First-principles data

compound  space group  system  functional  remark  result
alpha-Al2O3  R-3c  Co on Al's site, charge -1, spin 3/2, about C3 symmetry, nucleus: Al with 6 O at 1.89 to 1.93 Å, 2.7 Å from the atom with the most spin  HSE06  -  e²qQ/h of ²⁷Al 1.23 MHz; EFG asymmetry parameter η 0.00; net spin within the atom's Voronoi cell -0.001 electrons; p-orbital spin population in the atom's PAW sphere -0.001 electrons
wurtzite AlN  P63mc  Na on Al's site, charge +1, spin 3/2, about C3v symmetry, nucleus: Al with 4 N at 1.87 to 1.91 Å, 1.91 Å from the atom with the most spin, mean of 3 alike  DD-PBE0 on HSE06 geometries  -  e²qQ/h of ²⁷Al 6.03 MHz; net spin within the atom's Voronoi cell 0.001 electrons
gallium nitride  -  complex formed by substitutional aluminum on the gallium site and substitutional fluorine on the nitrogen site (AlGa–FN), charge +1, spin 1/2, about Cs symmetry, nucleus: Al with 1 F at 1.81 Å and 3 N at 1.85 to 1.86 Å, part of the defect, 3.56 Å from the atom with the most spin  HSE06  this charge is never the stable one  e²qQ/h of ²⁷Al 18.1 MHz; EFG asymmetry parameter η 0.10; net spin within the atom's Voronoi cell 0.005 electrons; p-orbital spin population in the atom's PAW sphere 0.002 electrons
zircon-type hafnium silicate  -  complex formed by substitutional aluminum on the silicon site and an interstitial hydrogen atom (Al_Si–Hᵢ), charge +1, spin 1/2, about C1 symmetry, nucleus: Al with 4 O at 1.68 to 1.81 Å, part of the defect, 1.81 Å from the atom with the most spin  r²SCAN on HSE06 geometries  -  e²qQ/h of ²⁷Al -18.1 MHz; net spin within the atom's Voronoi cell -0.005 electrons
m-hafnium oxide  -  complex formed by substitutional aluminum on the hafnium site and substitutional tantalum on the hafnium site (AlHf–TaHf), charge +1, spin 1/2, about C1 symmetry, nucleus: Al with 6 O at 1.84 to 2.10 Å, part of the defect, 2.08 Å from the atom with the most spin  PBEsol on HSE06 geometries  a lower, rearranged state exists; the sign means little, as η is near 1  e²qQ/h of ²⁷Al -5.31 MHz
β-gallium oxide  -  complex formed by substitutional aluminum on the gallium site and substitutional calcium on the gallium site (AlGa–CaGa), charge +1, spin 1, on the Ga site with 6 O at a mean 2.00 Å and the Ga site with 6 O at a mean 2.00 Å, about C1 symmetry, nucleus: Al with 6 O at 1.88 to 1.96 Å, part of the defect, 5.24 Å from the atom with the most spin  r²SCAN on HSE06 geometries  -  e²qQ/h of ²⁷Al 2.52 MHz; net spin within the atom's Voronoi cell -0.007 electrons